Calculated properties

ordered Sr0.2Ca0.8O in C2/m, free carriers (electrons) by r2SCAN with spin–orbit coupling → Seebeck coefficient at 300 K (doping 1e+18 per cm³) -528 μV/K, Seebeck coefficient at 300 K (doping 1e+19 per cm³) -332 μV/K, Seebeck coefficient at 300 K (doping 1e+20 per cm³) -150 μV/K, Seebeck coefficient at 300 K (doping 1e+21 per cm³) -41 μV/K
cotunnite (lead(II) chloride) in Pnma by r2SCAN+rVV10 → rms displacement at 298 K (Pb, a) 0.151 Å, rms displacement at 298 K (Pb, b) 0.147 Å, rms displacement at 298 K (Pb, c) 0.143 Å, rms displacement at 298 K (Cl, a) 0.138 Å, rms displacement at 298 K (Cl, b) 0.137 Å, rms displacement at 298 K (Cl, c) 0.136 Å
K6Na2MnW6O24·12H2O in R-3m by r2SCAN+U → highest phonon frequency 3666 cm-1, highest longitudinal phonon frequency at gamma 3666 cm-1, mean phonon frequency 777 cm-1, Debye temperature of the mean phonon frequency 1491 K, widest phonon gap 1735 cm-1, zero point energy 144.5 meV/atom
K2PdS2 in Immm, electrons by r2SCAN with spin–orbit coupling (remark: The undoped crystal's own electrons and holes change the coefficient by 10 μV/K or more up to 10¹⁸ per cm³ at 900 K, and the second set's often at heavier doping and lower temperature too. Those values hang on the gap, and on giving electrons and holes the same relaxation time. r2SCAN usually makes a gap too narrow. HSE06 gives these bands a gap of 2.24 eV) → Seebeck coefficient at 600 K (doping 1e+18 per cm³) -702 μV/K, Seebeck coefficient at 600 K (doping 1e+19 per cm³) -504 μV/K, Seebeck coefficient at 600 K (doping 1e+20 per cm³) -306 μV/K, Seebeck coefficient at 600 K (doping 1e+21 per cm³) -115 μV/K
Na2UF8 in I4/mmm, mobile holes (h⁺) by HSE06 with spin–orbit coupling (remark: The holes are so heavy that they may hop rather than move in bands, which the calculation assumes) → Seebeck coefficient at 600 K (doping 1e+18 per cm³) 794 μV/K, Seebeck coefficient at 600 K (doping 1e+19 per cm³) 595 μV/K, Seebeck coefficient at 600 K (doping 1e+20 per cm³) 398 μV/K, Seebeck coefficient at 600 K (doping 1e+21 per cm³) 207 μV/K
Ca5MnP4 in Cm, at 300 K by r2SCAN → lattice thermal conductivity (a) 1.2 W/(m K), lattice thermal conductivity (b) 1.7 W/(m K), lattice thermal conductivity (c) 1.3 W/(m K)
tetragonal Mn3Ge in I4/mmm by r2SCAN → highest phonon frequency 296 cm-1, mean phonon frequency 199 cm-1, Debye temperature of the mean phonon frequency 382 K, widest phonon gap 0 cm-1, zero point energy 37.0 meV/atom, isochoric specific heat at 298 K 0.388 J/(g K)
A15 V3As in Pm-3n, V 2p core level, reference: vanadium, in space group 229 by r2SCAN → binding energy from the Fermi level 512.25 eV, binding energy shift 0.15 eV, initial state part of the shift 0.05 eV, screening part of the shift 0.11 eV
Nb2P4O15 in P21 by r2SCAN → refractive indices for light polarised (at θ = 32° from z and φ = 0° from x) 1.671, refractive indices for light polarised (along b) 1.676, refractive indices for light polarised (at θ = 58° from z and φ = 180° from x) 1.711
ordered Ge0.5Si0.5O2 in I-4 by r2SCAN → mean phonon frequency (Ge) 307 cm-1, mean phonon frequency (Si) 599 cm-1, mean phonon frequency (O) 522 cm-1
magnesium hexafluorotitanate (MgTiF6) in R-3, at a temperature of 600 K by r2SCAN → lattice thermal conductivity within one 100 nm grain (a) 2.1 W/(m K), lattice thermal conductivity within one 100 nm grain (b) 2.1 W/(m K), lattice thermal conductivity within one 100 nm grain (c) 2.5 W/(m K)
KMgPO4·H2O in Pmn21 by r2SCAN (remark: signs depend on the cell's orientation) → second-harmonic coefficient (d33) 1.16 pm/V, second-harmonic coefficient (d31) -0.37 pm/V, second-harmonic coefficient (d32) -0.21 pm/V
In2AlCrO6 in R3 by r2SCAN+U and HSE06 → elastic constant (C15) -13.7 GPa
Cd2Os(CN)6 in P-31m by r2SCAN → rms displacement along one axis at 298 K (Cd) 0.105 Å, rms displacement along one axis at 298 K (Os) 0.086 Å, rms displacement along one axis at 298 K (C) 0.105 Å, rms displacement along one axis at 298 K (N) 0.130 Å
Sr4Ca3MnO8 in R-3m by r2SCAN+U → rms displacement at 298 K (O, c) 0.092 Å, rms displacement at 298 K (O, perpendicular to c) 0.095 Å
scandium vanadate (ScVO4) in P2/c, free carriers (electrons) by HSE06 with spin–orbit coupling → highest power factor over relaxation time (300 K) 15 ×10¹⁰ W/(m K² s), highest power factor over relaxation time (600 K) 28 ×10¹⁰ W/(m K² s), highest power factor over relaxation time (900 K) 32 ×10¹⁰ W/(m K² s)
In2SnSe in I-42d, at a temperature of 300 K by r2SCAN+rVV10 → frequency below which heat is carried in 100 nm grains (50%) 36 cm-1, frequency below which heat is carried in 100 nm grains (90%) 90 cm-1
Rb2CoF6 in Fm-3m by r2SCAN+U → rms displacement along one axis at 298 K (Rb) 0.144 Å, rms displacement along one axis at 298 K (Co) 0.123 Å, rms displacement along one axis at 298 K (F) 0.155 Å
Rb2NiF6 in Fm-3m, at 300 K by r2SCAN+U → frequency below which heat is carried in 100 nm grains (50%) 47 cm-1, frequency below which heat is carried in 100 nm grains (90%) 85 cm-1
BaB2S6 in Cmce, at a temperature of 300 K by r2SCAN → median speed (heat carriers along the best direction) 1.7 km/s, median lifetime (heat carriers along the best direction) 3.4 ps
ZnSc2O4 spinel by r2SCAN → strongest infrared line 333 cm-1, strongest infrared line's intensity 4965 km/mol, total infrared intensity 6363 km/mol, highest polar longitudinal frequency 674 cm-1
SrGeOSe2 in P212121, holes by HSE06 with spin–orbit coupling → Seebeck coefficient at 600 K (doping 1e+18 per cm³) 629 μV/K, Seebeck coefficient at 600 K (doping 1e+19 per cm³) 432 μV/K, Seebeck coefficient at 600 K (doping 1e+20 per cm³) 244 μV/K, Seebeck coefficient at 600 K (doping 1e+21 per cm³) 106 μV/K
Li2IrGa in F-43m, mobile holes (h⁺) by HSE06 with spin–orbit coupling → Seebeck coefficient at 300 K (doping 1e+18 per cm³) -3 μV/K, Seebeck coefficient at 300 K (doping 1e+19 per cm³) -3 μV/K, Seebeck coefficient at 300 K (doping 1e+20 per cm³) -3 μV/K, Seebeck coefficient at 300 K (doping 1e+21 per cm³) -4 μV/K
anti-Ruddlesden–Popper Ba4As2O in I4/mmm by r2SCAN with spin–orbit coupling (remark: The undoped crystal's own electrons and holes change the coefficient by 10 μV/K or more up to 10¹⁸ per cm³ at 900 K, and the second set's often at heavier doping and lower temperature too. Those values hang on the gap, and on giving electrons and holes the same relaxation time. r2SCAN usually makes a gap too narrow. HSE06 gives these bands a gap of 1.13 eV) → undoped carriers of each sign (600 K) 4.9e+15 per cm³, undoped carriers of each sign (900 K) 2.2e+17 per cm³